With PBE0-D3(BJ)//ωB97X-D3(BJ), we obtain for gaseous FeF(CO)3 (name: tricarbonylfluoroiron) (remark: not checked against measurements; a ground state's spin is unsure) a vertical ionization energy of 8.22 eV, an adiabatic ionization energy of 7.68 eV, a vertical electron affinity of 1.80 eV and an adiabatic electron affinity of 2.42 eV.
Calculations on gaseous SiMe3 (name: trimethylsilyl radical) with B2GP-PLYP-D3(BJ)//ωB97X-D3(BJ) (remark: not checked against measurements) yield a vertical ionization energy of 7.23 eV, an adiabatic ionization energy of 6.16 eV, a vertical electron affinity of 0.21 eV and an anion vertical detachment energy of 1.32 eV.
With CCSD(T)//ωB97X-D3(BJ), we obtain for gaseous SO2F (name: fluorodioxosulfur) (remark: not checked against measurements) a vertical ionization energy of 11.72 eV, an adiabatic ionization energy of 10.56 eV, a vertical electron affinity of 3.04 eV and an anion vertical detachment energy of 4.47 eV.
With PBE0-D3(BJ)//ωB97X-D3(BJ), we obtain for gaseous SiHF (name: fluorosilylene) a vertical ionization energy of 9.57 eV and an adiabatic ionization energy of 9.32 eV.